Simulation summary

SiH on In2Se3-tet by r²SCAN+rVV10 → binding energy per unit area 7.98 meV/Å², separation between the two sheets 2.78 Å, interface dipole 0.0134 eV
InOCl on PdS2 by r²SCAN+rVV10 → binding energy per unit area 10.3 meV/Å², separation between the two sheets 3.23 Å, interface dipole -0.0350 eV